β-Si3N4(0001) (NH2: 6.0 nm⁻², NH: 6.0 nm⁻²), etch step (*N)2(*NH)SiF + HF(g) + H2O(g) → (*N)2SiF2···*NH2 + H2O(g) (HF adding across the Si-N back bond (to *NH), with H2O as the proton's relay; biaxially strained by +4%), 1.62 nm² cell by r2SCAN+rVV10 (remark: the saddle covers only part of the step; charges from the smooth valence density) -> Bader charge of the reacting Si atom at the transition state 3.12 e, Bader charge of the reacting N atom at the transition state -1.89 e, Bader charge of the reacting F atom at the transition state -0.82 e, Bader charge of the reacting O atom at the transition state -1.28 e
F-terminated α-cristobalite SiO2(101) (4.9 F nm⁻²), etch step (*O)2SiF2 + HCl(g) → (*O)SiClF2 + *OH (HCl breaking the Si-O back bond; once the site has reacted with 1 HF), 1.63 nm² cell by r2SCAN+rVV10 (remark: charges from the smooth valence density) -> Bader charge of the reacting Si atom at the transition state 3.23 e, Bader charge of the reacting O atom at the transition state -1.54 e, Bader charge of the reacting Cl atom at the transition state -0.62 e, Bader charge of the reacting H atom at the transition state 0.58 e